DFT results

Compound; Case; Method; Remark; Mean reaction energy per adsorbate for forming the adlayer from CH4(g) and H2(g), at 0.8 nm⁻² [eV]; Mean reaction energy per adsorbate for forming the adlayer from CH4(g) and H2(g), at 3.2 nm⁻² [eV]; Mean reaction energy per adsorbate for forming the adlayer from CH4(g) and H2(g), at 9.7 nm⁻² [eV]
CH overlayer on tetragonal MoSi2(112) with Si termination; 1.24 nm² surface supercell; r2SCAN+rVV10//rev-vdW-DF2; not checked against measurements; 0.85; 1.01; 1.32